Simulation summary

Calculations on an In$_\text{Hf}$ center in HfO$_{2}$ [Pca2$_{1}$, no. 29] (charge -2, spin 1/2, about C1 symmetry) with PBEsol on HSE06 geometries (remark: this charge is never the stable one; the electron may be partly the host's own) yield a sum of Hf atomic spin populations of 0.18 electrons, a sum of In atomic spin populations of 0.36 electrons and a sum of O atomic spin populations of 0.45 electrons. With DD-PBE0 on HSE06 geometries, we obtain for the Sn$_\text{Si}$–Hf$_\text{Si}$ pair in quartz (O$_{2}$Si) [P3$_{2}$21, no. 154] (charge +1, spin 1/2, about C1 symmetry) a sum of Hf atomic spin populations of -0.01 electrons, a sum of O atomic spin populations of 1.02 electrons, a sum of Si atomic spin populations of 0.00 electrons and a sum of Sn atomic spin populations of -0.01 electrons. Calculations on the Ta$_\text{Hf}$–La$_\text{Hf}$ pair in ordered Hf$_{0.5}$Zr$_{0.5}$O$_{2}$ [Pc, no. 7] (polar orthorhombic phase, Hf and Zr in alternate (001) planes, charge -1, spin 1/2, about C1 symmetry) with HSE06 yield a sum of Hf atomic spin populations of 0.01 electrons, a sum of La atomic spin populations of 0.01 electrons, a sum of O atomic spin populations of 0.24 electrons, a sum of Ta atomic spin populations of 0.68 electrons and a sum of Zr atomic spin populations of 0.07 electrons.